Computed values

formula; space group; theory; result
yaroshevskite (V₄Cu₉O₁₈Cl₂); -; r2SCAN; "effective density of states for holes at T = 300 K 2.8e+20 cm^-3; valence-band separation E_v1 − E_v2 within the VBM spin channel 0.22 eV; ΔE to VB top of opposite spin 0.25 eV"
ordered Rb₀.₅K₀.₅OsO₄; I4̄m2; r2SCAN; "effective density of states for holes at T = 300 K 2.8e+20 cm^-3; valence-band separation E_v1 − E_v2 within the VBM spin channel 0.07 eV"